Calculated properties

Be₂CaN₂ [P3̄m1, No. 164] (temperature: 300, carriers: holes, doping: 19) was studied in AMSET in r2SCAN with spin-orbit coupling, where its AMSET-calculated hole mobility μ_h at 300 K equals 111 cm²/Vs, its AMSET-predicted Seebeck coefficient α at n_h = 10¹⁹ cm⁻³ and T = 300 K equals 326 μV/K and its peak thermoelectric power factor (PF) for holes calculated with AMSET at 300 K equals 20.7 μW/(cm K²). Within AMSET without the carriers' screening of phonons (r2SCAN's bands fitted to HSE06's, with spin-orbit coupling), SrAlGeH [P3m1] (temperature: 300, bands: hse06, carriers: holes, doping: 19) is found to have an AMSET-calculated hole mobility μ_h at 300 K of 95 cm²/Vs, a hole mobility μ_h at 300 K along the second-highest-mobility axis (AMSET) of 118 cm²/Vs, a relative contribution of polar optical phonons to hole scattering in the pure crystal at 300 K of 92 %, a polar optical phonon scattering rate of holes in the pure crystal at 300 K of 33.0 per ps, a hole mobility at p = 10¹⁹ cm⁻³ and 300 K (AMSET) of 57 cm²/Vs and an AMSET electrical conductivity at 300 K for a hole concentration of 10¹⁹ cm⁻³ of 91 S/cm. CoLi₂RhS₄ [P2/m, No. 10] (temperature: 300, bands: hse06, carriers: holes, doping: 19) was studied in AMSET without the carriers' screening of phonons (r2SCAN's bands fitted to HSE06's, with spin-orbit coupling), where its AMSET-calculated hole mobility μ_h at 300 K equals 97 cm²/Vs, its hole mobility μ_h at 300 K along the second-highest-mobility axis (AMSET) equals 111 cm²/Vs, its relative contribution of polar optical phonons to hole scattering in the pure crystal at 300 K equals 97 %, its polar optical phonon scattering rate of holes in the pure crystal at 300 K equals 22.2 per ps, its hole mobility at p = 10¹⁹ cm⁻³ and 300 K (AMSET) equals 47 cm²/Vs and its AMSET electrical conductivity at 300 K for a hole concentration of 10¹⁹ cm⁻³ equals 75 S/cm. rock salt CaO [Fm3̄m, No. 225] (temperature: 300, bands: hse06, carriers: holes, doping: 19) was studied in AMSET (r2SCAN's bands fitted to HSE06's, with spin-orbit coupling), where its AMSET-calculated hole mobility μ_h at 300 K equals 14 cm²/Vs, its hole mobility μ_h at 300 K along the second-highest-mobility axis (AMSET) equals 14 cm²/Vs, its relative contribution of polar optical phonons to hole scattering in the pure crystal at 300 K equals 92 %, its polar optical phonon scattering rate of holes in the pure crystal at 300 K equals 74.0 per ps, its hole mobility at p = 10¹⁹ cm⁻³ and 300 K (AMSET) equals 14 cm²/Vs and its AMSET electrical conductivity at 300 K for a hole concentration of 10¹⁹ cm⁻³ equals 23 S/cm. InO₆TaTi [Pc, No. 7] (temperature: 300, bands: hse06, carriers: holes, doping: 19) was studied in AMSET (r2SCAN's bands fitted to HSE06's, with spin-orbit coupling), where its AMSET-calculated hole mobility μ_h at 300 K equals 7 cm²/Vs, its hole mobility μ_h at 300 K along the second-highest-mobility axis (AMSET) equals 9 cm²/Vs, its relative contribution of polar optical phonons to hole scattering in the pure crystal at 300 K equals 97 %, its polar optical phonon scattering rate of holes in the pure crystal at 300 K equals 104.1 per ps, its hole mobility at p = 10¹⁹ cm⁻³ and 300 K (AMSET) equals 9 cm²/Vs and its AMSET electrical conductivity at 300 K for a hole concentration of 10¹⁹ cm⁻³ equals 15 S/cm. Within AMSET (r2SCAN's bands fitted to HSE06's, with spin-orbit coupling), BeLi₆O₄ [P6₃mc, No. 186] (temperature: 300, bands: hse06, carriers: holes, doping: 19) is found to have an AMSET-calculated hole mobility μ_h at 300 K of 8 cm²/Vs, a hole mobility μ_h at 300 K along the second-highest-mobility axis (AMSET) of 6 cm²/Vs, a relative contribution of polar optical phonons to hole scattering in the pure crystal at 300 K of 76 %, a polar optical phonon scattering rate of holes in the pure crystal at 300 K of 46.1 per ps, a hole mobility at p = 10¹⁹ cm⁻³ and 300 K (AMSET) of 5 cm²/Vs and an AMSET electrical conductivity at 300 K for a hole concentration of 10¹⁹ cm⁻³ of 8 S/cm. IrLiS₂ [P3̄m1, No. 164] (temperature: 300, bands: hse06, carriers: holes, doping: 19) was studied in AMSET without the carriers' screening of phonons (r2SCAN's bands fitted to HSE06's, with spin-orbit coupling), where its AMSET-calculated hole mobility μ_h at 300 K equals 41 cm²/Vs, its hole mobility μ_h at 300 K along the second-highest-mobility axis (AMSET) equals 51 cm²/Vs, its relative contribution of polar optical phonons to hole scattering in the pure crystal at 300 K equals 91 %, its polar optical phonon scattering rate of holes in the pure crystal at 300 K equals 42.1 per ps, its hole mobility at p = 10¹⁹ cm⁻³ and 300 K (AMSET) equals 24 cm²/Vs and its AMSET electrical conductivity at 300 K for a hole concentration of 10¹⁹ cm⁻³ equals 39 S/cm. ZnBe2S3 [Pmn21] (temperature: 300, bands: hse06, carriers: holes, doping: 19) was studied in AMSET (r2SCAN's bands fitted to HSE06's, with spin-orbit coupling), where its AMSET-calculated hole mobility μ_h at 300 K equals 96 cm²/Vs, its hole mobility μ_h at 300 K along the second-highest-mobility axis (AMSET) equals 63 cm²/Vs, its relative contribution of polar optical phonons to hole scattering in the pure crystal at 300 K equals 85 %, its polar optical phonon scattering rate of holes in the pure crystal at 300 K equals 24.4 per ps, its hole mobility at p = 10¹⁹ cm⁻³ and 300 K (AMSET) equals 40 cm²/Vs and its AMSET electrical conductivity at 300 K for a hole concentration of 10¹⁹ cm⁻³ equals 63 S/cm.